crystal & space group & case & theory & remark & result \\
\hline
titanium dioxide (TiO$_2$) & I4$_1$/amd, #141 & (110) cleavage, anatase structure, cut between atomic planes 1.34 Å apart, with Ti and O outermost on both sides & r²SCAN & - & tensile stress across the cleavage plane when rigidly opened by 1.05 Å 24.5 GPa; tensile stress across the cleavage plane when rigidly opened by 1.4 Å 16.6 GPa; tensile stress across the cleavage plane when rigidly opened by 1.9 Å 8.70 GPa; tensile stress across the cleavage plane when rigidly opened by 2.6 Å 3.28 GPa; tensile stress across the cleavage plane when rigidly opened by 3.6 Å 0.76 GPa \\
rhodium metal (Rh) & Fm-3m, #225 & brittle cleavage on a (111) plane containing an interstitial carbon layer, 4.0 C per nm² or 1 per 4 primitive cells of the plane, neutral cell, cut between atomic planes 2.19 Å apart & r²SCAN & r2SCAN probably overstates the clean faces' magnetism & tensile stress across the cleavage plane when rigidly opened by 0.25 Å 28.6 GPa; tensile stress across the cleavage plane when rigidly opened by 0.45 Å 34.6 GPa; tensile stress across the cleavage plane when rigidly opened by 0.49 Å 34.7 GPa; tensile stress across the cleavage plane when rigidly opened by 0.65 Å 33.0 GPa; tensile stress across the cleavage plane when rigidly opened by 0.9 Å 26.7 GPa; tensile stress across the cleavage plane when rigidly opened by 1.4 Å 13.3 GPa \\